Calculated properties

formula, space group, method, net spin moment [Bohr magnetons per atom]
cubic NaPt3, "Pm-3m, cubic", DFT-PBE, 0.00